Computed values

Q: What does r²SCAN give for a neutral Ge vacancy in Ga2GeO5 (space group Cmcm) (under germanium-rich conditions)?
A: The formation energy E_f is 8.13 eV.

Task: estimate the r²SCAN result for a neutral O vacancy in BaTa2O6 (space group P-31m) (O-rich).
Answer: formation energy E_f 6.20 eV

Task: estimate the r2SCAN+rVV10 result for a neutral Hg vacancy in HgP2 (space group P63/mmc) (under mercury-rich conditions).
Answer: formation energy E_f 0.44 eV

Task: estimate the r²SCAN result for a neutral Gd vacancy in Gd6IrO12 (space group R-3) (under gadolinium-rich conditions).
Answer: formation energy E_f 12.80 eV